(10-14) ruthenium grain boundary in its second structural form by r²SCAN (our DFT code, on a learned potential's structure, transmission mesh ang: 130) → specific resistance 0.514 fΩ m²
Σ5(100) twist grain boundary in Cu with O at interstitial site 1 by r²SCAN (CP2K, on a learned potential's structure, mesh ang: 28, transmission mesh ang: 130) → specific resistance 0.484 fΩ m²
Cu Σ9(114) grain boundary by LDA (SIESTA, unrelaxed, basis: single-ζ polarised, mesh ang: 24, reach ang: 9, transmission mesh ang: 90) → specific resistance 0.114 fΩ m²